tetragonal La2ZrRuAs2O2 (P-4m2, tetragonal) was studied in r2SCAN+rVV10, where its DOS within ~0.4 eV of E_F equals 0.269 states/eV per atom.

B substituting for N (BN) (next to 3 Hf, 2 Ti and 1 Zr) in triclinic Hf5ZrTi2N4 (P1, triclinic) (sublattice concentration 1/12) was studied in WC, where its DOS within ~0.4 eV of E_F equals 0.486 states/eV per atom.

Within hybrid DFT (HSE06), B substituting for N (site 3 of 3) in HfTa5N6 (P-3m1) (1 in 24) is found to have a DOS within ~0.4 eV of E_F of 0.243 states/eV per atom.

Mg substituting for Co in Heusler FeCo2Ge (Fm-3m) (1 in 16) was studied in r2SCAN+rVV10, where its DOS within ~0.4 eV of E_F equals 0.311 states/eV per atom, its total magnetic moment per cell equals 46.99 μB and its largest atomic spin magnetic moment equals 3.176 μB.

A neutral vacancy on the Ta sublattice (VTa) in cubic TaIr7 (Fm-3m, cubic) (calculated in a cell of 32 atoms) was studied in OFR2, where its DOS within ~0.4 eV of E_F equals 0.810 states/eV per atom.

Mn substituting for Fe (MnFe) (4-fold site) in tetragonal UFe2P2 (P4/nmm, tetragonal) (25% Mn-doped) was studied in DFT (PBEsol) (remark: doubtful: the average over energy may be far from the value at the Fermi level itself, and can even change the other way), where its DOS within ~0.4 eV of E_F equals 1.080 states/eV per atom.

A neutral Ba-on-K antisite (BaK) in orthorhombic K2BaCuN6O12 (Fmmm, orthorhombic) (calculated in a cell of 44 atoms) was studied in DFT (PBEsol), where its DOS within ~0.4 eV of E_F equals 0.118 states/eV per atom, its spin polarisation near the Fermi level equals -36.05 %, its total magnetic moment per cell equals 1 μB and its largest atomic spin magnetic moment equals 0.286 μB.

Within DFT (r2SCAN), orthorhombic BaSrCu3O5 (Amm2, orthorhombic) is found to have a DOS within ~0.4 eV of E_F of 0.263 states/eV per atom and an excess enthalpy over a mechanical mixture of Cmmm Sr2Cu3O5 and Cmmm Ba2Cu3O5 of 13.93 meV atom⁻¹.

Ta6OsRu (C2/m) was studied in optPBE-vdW, where its DOS within ~0.4 eV of E_F equals 0.583 states/eV per atom.

Within BEEF-vdW, As substituting for Ge in Ca3IrIn3Ge2 (P31m) (1 in 6) is found to have a DOS within ~0.4 eV of E_F of 0.507 states/eV per atom.

Within DFT (PBEsol), a neutral Al vacancy (next to 12 Al) in TiAl7 (Fm-3m) (32-atom cell) is found to have a DOS within ~0.4 eV of E_F of 0.596 states/eV per atom.

tetragonal Pd4NiAlP (P4/mmm, tetragonal) was studied in r2SCAN+rVV10, where its DOS within ~0.4 eV of E_F equals 0.237 states/eV per atom.

A15 Nb3Pt (Pm-3n, cubic) was studied in DFT (r2SCAN) (remark: doubtful), where its DOS within ~0.4 eV of E_F equals 1.068 states/eV per atom.

Mo substituting for Nb (MoNb) in cubic BaNbO3 (sublattice concentration 1/8) was studied in vdW-DF, where its DOS within ~0.4 eV of E_F equals 0.263 states/eV per atom and its largest atomic spin magnetic moment equals 1.235 μB.

Cd substituting for Al (CdAl) in tetragonal Ca2AlO4 (I4/mmm, tetragonal) (sublattice concentration 1/5) was studied in hybrid DFT (HSE06), where its DOS within ~0.4 eV of E_F equals 0.342 states/eV per atom.

tetragonal Y2Pt3PdGe4 (P-4m2, tetragonal) was studied in r2SCAN+D3(BJ)-ATM, where its DOS within ~0.4 eV of E_F equals 0.451 states/eV per atom.

A neutral Ir vacancy in V2IrC (P63/mmc) (32-atom cell) was studied in hybrid DFT (HSE06), where its DOS within ~0.4 eV of E_F equals 0.442 states/eV per atom.

CoPdZn6 (P4/mmm) was studied in DFT (r2SCAN), where its DOS within ~0.4 eV of E_F equals 0.480 states/eV per atom.

Au substituting for Pt (AuPt) in trigonal Sr3Pt (P312, trigonal) (sublattice concentration 1/6) was studied in r2SCAN+SOC, where its DOS within ~0.4 eV of E_F equals 0.656 states/eV per atom.

Ir substituting for Ti (IrTi) in 1T-TiTe2 (sublattice concentration 1/9) was studied in HISS, where its DOS within ~0.4 eV of E_F equals 0.157 states/eV per atom.

Within DFT-LDA, L12 Ni3Fe is found to have a DOS within ~0.4 eV of E_F of 1.028 states/eV per atom, a spin polarisation near the Fermi level of -54.96 % and a largest atomic spin magnetic moment of 2.754 μB. As measured, it has an ordered moment of 2.99 μB (Cu3Au type, for Fe, ordered state).

Within r2SCAN+rVV10, Al substituting for Ga (AlGa) (next to 8 Ga and 4 Hf) in tetragonal ordered Hf0.5Zr0.5Ga3 (P4/mmm, tetragonal) (sublattice concentration 1/24) is found to have a DOS within ~0.4 eV of E_F of 0.374 states/eV per atom.

rhombohedral Zr2TiMoC4 (R3m, rhombohedral) was studied in DFT (PBEsol), where its DOS within ~0.4 eV of E_F equals 0.290 states/eV per atom.

Within hybrid DFT (HSE06), a neutral Pt-on-In antisite (PtIn) in hexagonal Hf6PtIn2 (P-62m, hexagonal) (calculated in a cell of 27 atoms) is found to have a DOS within ~0.4 eV of E_F of 0.618 states/eV per atom.